Calculated properties

With r²SCAN+rVV10, we obtain for Sr4RhBr3 in P2/c, No. 13 a mean Bader atomic volume of strontium of 22.3 Å3, a mean Bader atomic volume of rhodium of 48.9 Å3 and a mean Bader atomic volume of bromine of 42.1 Å3. Calculations on Nb3B2 in P4/mbm with r²SCAN yield a Vzz at the B nucleus of -0.16 ×10²¹ V/m², a η of the EFG at B of 0.98, an abs(CQ) for B of 0.154 MHz and a highest B NQR frequency of 0.088 MHz. Calculations on Ca2YHfBi4 in P2/m, No. 10 with r²SCAN+rVV10 yield a L* of 66, an a* coordinate in CIELAB color space of 7, a CIELAB yellow-blue coordinate b* of 6 and a C* of 9. Calculations on Ba7Pt3 in P6_3mc, No. 186 with r²SCAN yield a calculated VBM–CBM gap of 0.0 eV. Calculations on Zr6Ni16Al7 in Fm-3m, No. 225 with r²SCAN yield an interband imaginary permittivity ε″ at 0.5 eV of 146, an interband imaginary permittivity ε″ at 0.75 eV of 57, an interband imaginary permittivity ε″ at 1 eV of 34, an interband imaginary permittivity ε″ at 1.25 eV of 27, an interband imaginary permittivity ε″ at 1.5 eV of 25 and an interband imaginary permittivity ε″ at 2 eV of 24. Calculations on KMgCrSe3 in P2_1/m, No. 11 with r²SCAN+rVV10 yield a VBM offset between the two spin channels of 0.22 eV and a spin splitting between the conduction band edges of 1.13 eV. Calculations on BiZrIrO6 in P-31c with r²SCAN yield a Bi 6s PDOS per atom integrated over occupied states of 1.8, an occupied Bi 6s band center relative to the Fermi level of -9.06 eV, a Bi 6p PDOS per atom integrated over occupied states of 1.2, an occupied Bi 6p band center relative to the Fermi level of -5.03 eV, a Zr 4d PDOS per atom integrated over occupied states of 1.7 and an occupied Zr 4d band center relative to the Fermi level of -4.68 eV. With r²SCAN, we obtain for Li2Ba3PaO6 in P-3m1 an interband imaginary permittivity ε″ at 3 eV of 0.73 and an interband imaginary permittivity ε″ at 5 eV of 1.4.